compound; symmetry; system; method; remark; result
single rhodium adatom on two pseudomorphic layers of Ir on Rh(111); -; -; PBEsol; the added element's arrangement is assumed; "shortest interatomic distance to Ir at the top of the lowest hopping barrier 2.42 Å; perpendicular height at the transition state for the most favourable hop, referenced to the clean surface's highest atom 1.98 Å; Bader charge at the saddle point of the lowest-barrier hop 0.09 e; magnitude of the adatom's Hirshfeld magnetic moment (spin only) at the easiest hop's transition state 0.00 Bohr magnetons"
Cu; Fm-3m; Ti-N pair (Ti on Cu's site and interstitial N), 108-site supercell, 1.83 Å apart, sharing 4 host neighbours, N beside 5 Cu; r2SCAN; -; "excess relaxation volume of the pair over the two separated defects combined 0.0 Å3; largest shift in position of any host atom 0.17 Å; q_Bader(Ti) 1.49 e; closest Ti-Cu contact 2.54 Å; Ti off-site displacement 0.09 Å; q_Bader(N) -1.31 e"
amorphous indium zinc oxide with an atomic In:Zn ratio of 1:2; -; "In atom (bonded to 6 O; 2.37 Å from the defect) at an O vacancy (charge +2; the missing O was bonded to 4 In; nearest metals In at 2.4 Å, In at 2.4 Å, In at 2.5 Å, In at 2.7 Å and Zn at 3.0 Å)"; r2SCAN; "such values missed their lab check, which had only other elements; a learned potential made the glass; the structure isn't a minimum in HSE06"; "¹¹⁵In quadrupolar coupling constant C_Q 134 MHz; electric field gradient asymmetry parameter 0.29"
OH overlayer on Pt(111); -; surface cell area 1.29 nm²; r2SCAN+rVV10//rev-vdW-DF2; -; "mean reaction energy per adsorbate for forming the adlayer from H2O(g) and H2(g), at 0.8 nm⁻² 0.51 eV; mean reaction energy per adsorbate for forming the adlayer from H2O(g) and H2(g), at 2.3 nm⁻² 0.37 eV; mean reaction energy per adsorbate for forming the adlayer from H2O(g) and H2(g), at 9.3 nm⁻² 0.35 eV; mean reaction energy per adsorbate for forming the adlayer from H2O(g) and H2(g), at 11.7 nm⁻² 0.38 eV; mean reaction energy per adsorbate for forming the adlayer from H2O(g) and H2(g), at 14.8 nm⁻² 0.41 eV; mean reaction energy per adsorbate for forming the adlayer from H2O(g) and H2(g), at 16.3 nm⁻² 0.58 eV"
diffusion of Ta along the (10-11)[1-210] symmetric tilt GB in hcp Ru; -; -; r2SCAN; this method missed its lab check; "migration energy of the Ta–vacancy pair on Ru sites along [1-210] 1.94 eV; migration energy of the Ta–vacancy pair on Ru sites along [10-1-2] 2.63 eV"
α-cristobalite SiO2(101) with a surface Si-H density of 4.9 nm⁻²; -; reaction Si-H* + MoCl5 → Si-Cl* + MoHCl4, 1.63 nm² supercell; r2SCAN+rVV10; not checked against measurements; "energy change of reaction from isolated reactants to adsorbed products -0.69 eV; energy of the separated products relative to the separated reactants -0.30 eV; energy cost of desorbing the volatile by-product 0.39 eV"
a-SiCN:H (39 at.% H, Si36N22C28H54); -; one H2 molecule, at the bottleneck of one simulation cell, centered 1.96 Å from the nearest atom of the unperturbed glass, shortest guest–host contact H···H 1.84 Å; r2SCAN on r2SCAN+rVV10 geometries; "not checked against measurements; the glass is a bond-switching model"; "permeation activation energy E_P (maximum along the most favorable pathway through the glass, measured from the free gas) 0.22 eV; energy barrier for diffusion along the easiest path through the glass (highest point minus lowest-energy site) 0.26 eV"
Gd/Nb co-doped orthorhombic Pbcn HfO2 with 3.12% Gd and 3.12% Nb on the cation sites; -; no applied stress, one SQS realization with cell contents Hf30GdNbO64; HSE06 on r2SCAN+rVV10 geometries; not checked against measurements; energy relative to the polar orthorhombic Pca2_1 phase -6.2 meV per formula unit
ZrN; Fm-3m; Mn migration by the vacancy mechanism, on N's site, paired with a vacancy of N, rich limits set by the pure elements or spontaneous vacancies, ignoring other compounds; RPBE on r2SCAN geometries; "the same calculation in r2SCAN missed its lab check; diffusion in real samples may be far faster"; "E_a for diffusion, equilibrium c_v, Zr-rich 2.17 eV; E_a for diffusion, equilibrium c_v, N-rich 4.14 eV"
amorphous indium gallium oxide with an atomic In:Ga ratio of 1:2; -; In atom (bonded to 6 O at 2.05 to 2.24 Å), defect-free, melt-quenched sample 2; r2SCAN; "such values missed their lab check, which had only other elements; a learned potential made the glass; the sign means little, as η is near 1"; "¹¹⁵In quadrupolar coupling constant C_Q -181 MHz; electric field gradient asymmetry parameter 0.95"
Si; Fd-3m; C on Si's site at the perfect screw dislocation, Burgers vector 1/2⟨110⟩, line along ⟨110⟩, core structure: glide set, reconstructed with a double period, one defect per 15.4 Å of line; HSE06 on r2SCAN geometries; the same calculation in r2SCAN missed its lab check; E_b to the dislocation (q = 0, E_b > 0 attractive) 0.29 eV
bare AlN(10-10); -; "Cl atom (in BCl2; bonded to B) of reacted BCl3 (split into BCl2 (on Al and N) and Cl (on Al)), coverage 1.08 per nm²"; HSE06 ΔSCF on r2SCAN+rVV10 geometries; "its lab check passed, but had no case like this; other products may be lower"; Cl 2p3/2 binding energy (referenced to the vacuum level of the adsorbate-free surface, calibrated to one measured line) 206.25 eV
4H-silicon carbide; -; complex of a C vacancy and a C vacancy (VC–VC), 4H structure, charge state 0, at the carbon site coordinated by 4 silicon atoms at 1.89 Å; r2SCAN; the vacancy's electrons may be shared out unevenly; "Bader partial charge q on one silicon atom lying 1.1 Å from the defect center 1.19 e; mean Bader charge per atom for 2 Si atoms lying 2.4 Å from the defect center 1.81 e; partial charge q from Bader analysis of one Si atom 2.5 Å away from the defect center, the lower in signed value of 2 types there 2.15 e; partial charge q from Bader analysis of one Si atom 2.5 Å away from the defect center, the higher in signed value of 2 types there 2.21 e; mean Bader charge per atom for 2 C atoms lying 2.6 Å from the defect center -2.57 e; Bader partial charge q on one carbon atom lying 2.7 Å from the defect center -2.71 e"
tetragonal (P42/nmc) ZrO2 with Sc on 3.12% of the cation sites and Cl on 1.56% of the anion sites; -; stress-free, one quasi-random Zr31ScO63Cl cell; r2SCAN; "not checked against measurements; the tetragonal cell is distorted, and is tetragonal only on average; the atoms moved further after the cell was relaxed, which leaves some stress"; "shortest lattice parameter of the pseudocubic cell 5.116 Å; intermediate pseudocubic lattice parameter 5.116 Å; long-axis lattice parameter of the pseudocubic cell 5.276 Å"
bare Mo(110); -; "C atom (in CH3Al; bonded to 3 H and Al) of the adsorbed product of the step AlMe2* → AlMe* + Me* (earlier: AlMe3 monomer dissociates at its bond to Me), coverage 0.89 per nm²"; PBEsol ΔSCF on r2SCAN+rVV10 geometries; "not checked against measurements; the product may have lower forms; a charge-transfer final state, so the main line may lie higher"; C 1s binding energy shift relative to C bonded to 3 H and Al in gas-phase trimethylaluminum, with the work function of the adsorbate-free surface added -1.15 eV
oxygen at the coincidence-lattice interface of copper (111) with the nitrogen-terminated (111) face of TiN; -; one impurity atom per 0.66 nm², near-coincidence match of 4:3 surface cells, in-plane rotation 30°, misfit accommodated by straining TiN -2.4% and -2.4%; r2SCAN; "not checked against measurements; an idealized interface, with no sites tried inside the TiN"; free surface segregation energy, bulk Cu interstitial site → Cu fracture surface (negative when surface-bound) -1.88 eV
amorphous Si3N4 with 4.3 NH2 and 4.3 NH per nm²; -; tetrakis(dimethylamido)titanium adsorbed, 1.16 nm² cell; r2SCAN+rVV10; "one patch of a glass that a learned potential made; the slab has a lower form"; "supercell dipole moment change due to adsorption, positive when the positive end points to the vacuum 0.02 e Å; ZPE correction to the adsorption energy 0.03 eV; ΔS_ads (harmonic, 250 °C, 1 bar) -199 J/(mol K)"
In2O3 with an amorphous structure; -; "O atom (bonded to 4 In; 3.89 Å from the defect) at an O vacancy holding one H (charge +1; as H on metal; the missing O was bonded to 4 In; nearest metals In at 2.0 Å, In at 2.1 Å, In at 2.4 Å, In at 2.4 Å and In at 3.7 Å)"; HSE06 on r2SCAN geometries; "such values missed their lab check; a learned potential made the glass"; ¹⁷O QCC (C_Q) -3.20 MHz
the gas-phase reaction Te(OiPr)2 + H2O → Te(OH)(OiPr) + iPrOH; -; -; transition-state theory on PBE0-D3(BJ); "not checked against measurements; the barrier from the reactants' complex may be much higher"; "log10(k_obs/s⁻¹) under pseudo-first-order conditions, 100 Pa co-reactant, 200 °C -4.0; log10(k_obs/s⁻¹) under pseudo-first-order conditions, 100 Pa co-reactant, 300 °C -2.9; log10(k_obs/s⁻¹) under pseudo-first-order conditions, 100 Pa co-reactant, 400 °C -2.1"
TiN(100) (clean surface); -; reaction thiophene → C4H3S* + H* (by C-H scission, with the H going to the surface's N), 1.16 nm² surface unit cell, gas-phase pressure of 10 Pa; transition-state theory on rev-vdW-DF2//r2SCAN+rVV10; "this method missed its lab check on sticking probabilities; its electronic state is in doubt; with estimated vibrations"; log10 of the surface reaction rate constant relative to the adsorbed state, k in s⁻¹, T = 250 °C 0.8
amorphous InGaZnO_x (In/Ga/Zn molar ratio 5/1/3); -; "O atom (bonded to 1 In, 1 Ga and 2 Zn; to 1 Ga and 2 Zn without the defect; 2.77 Å from the defect) at interstitial H (charge -1; as H on metal; nearest metals In at 1.8 Å, Ga at 2.0 Å, Ga at 2.6 Å, Zn at 2.8 Å and In at 3.4 Å)"; r2SCAN; "such values missed their lab check; a learned potential made the glass; usually not the lowest form at this charge"; "¹⁷O QCC (C_Q) -3.04 MHz; electric field gradient asymmetry parameter 0.43"
dissociative electron ionisation of isolated CoCl(CO)3 (products: CoCl(CO)2, CO⁺, 2 e⁻); -; -; PBE0-D3(BJ)//ωB97X-D3(BJ); "not checked against measurements; a ground state's spin is unsure"; thermochemical threshold E_th(0 K) 14.95 eV
third transition state in the aqueous cleavage of the Ge-Ge bond of Ge(GeH3)F2-GeH3 (a cluster model of germanium) by F⁻; -; "3 further explicit waters, etchant at 1 mol/L, associative path; at this point: Ge-Ge breaks"; B3LYP-D4/C-PCM; -; "length of the Ge–Ge bond to the leaving group 3.363 Å; magnitude of the imaginary wavenumber 68 cm^-1"
gas-phase EI fragmentation GaCl2(NC4H8) + e⁻ → [GaCl(NC4H8)]⁺ + Cl + 2e⁻; -; ligand: pyrrolidino; B2GP-PLYP-D3(BJ)//ωB97X-D3(BJ); not checked against measurements; thermochemical threshold E_th(0 K) 11.31 eV